{"formula": "rhombohedral GaAl₃As₄", "sg": "R3m, no. 160", "case": "(0001) plane strained biaxially by -2%", "xc": "WC", "strain energy Es [meV/atom]": 9.312, "mean in-plane stress σ∥ (positive = tensile) [GPa]": -3.347}
{"formula": "orthorhombic Zr₂CrMnCo₂", "sg": "Cmcm, no. 63", "case": "(100) plane strained biaxially by +1.5%", "xc": "HSE", "remark": "doubtful: it relaxed to a cell whose proportions differ from the given one's by over 8%", "D(E) averaged from about 0.4 eV below to about 0.4 eV above EF [states/eV per atom]": 0.560, "spin polarization near EF [%]": -13.92, "maximum site-projected spin moment [μ_B]": 3.994, "strain energy Es [meV/atom]": 1.900, "mean in-plane stress σ∥ (positive = tensile) [GPa]": 1.794}